| Compound | Symmetry | System | Theory | Remark | Si-29 contact hyperfine constant [MHz] | Silicon-29 dipolar hyperfine coupling constant (A∥ − A_iso)/2 [MHz] |
|---|---|---|---|---|---|---|
| 4H-SiC | P63mc | Re on Si's site, 4H polytype, charge +2, spin 1/2, on the quasi-cubic site of Si, about C1 symmetry, nucleus: Si with 4 C at 1.86 to 1.92 Å, 3.11 Å from the atom with the most spin, mean of 3 alike | PBEsol on HSE06 geometries | the isotropic part lacks core polarization | -55.5 | -4.46 |